Calculated properties

optB88-vdW predicts that VCoSi [No. 186] has a density of states within about 0.2 eV of the Fermi level of 0.309 states/eV per atom.

rev-vdW-DF2 predicts that Mg₂Ir₂Si [No. 127] has a density of states within about 0.2 eV of the Fermi level of 0.470 states/eV per atom.

optPBE-vdW gives the Ta₃Mo(100) surface [No. 51] (slab thickness = 6.9 Å) a density of states within about 0.2 eV of the Fermi level of 1.155 states/eV per atom.

DFT-r2SCAN gives ScZrBi [No. 129] a density of states within about 0.2 eV of the Fermi level of 0.861 states/eV per atom.

DFT-r2SCAN gives a film, in (110) orientation, of TiCoNiCu (thickness t ≈ 8 Å) a density of states within about 0.2 eV of the Fermi level of 0.607 states/eV per atom, a spin polarisation near the Fermi level of -33.53 % and a largest spin moment on one atom of 1.254 μB.

SG4 predicts that Ag8Ga [I4/mmm] has a density of states within about 0.2 eV of the Fermi level of 0.279 states/eV per atom.

DFT-r2SCAN predicts that the rutile vanadium dioxide(110) surface (slab thickness = 6.4 Å) has a density of states within about 0.2 eV of the Fermi level of 0.158 states/eV per atom, a spin polarisation near the Fermi level of 100 % and a largest spin moment on one atom of 0.906 μB.

LDA (VWN) predicts that Pt₂CuZn [No. 166] has a density of states within about 0.2 eV of the Fermi level of 0.482 states/eV per atom and a mean Fermi velocity of 6.951 10⁵ m/s.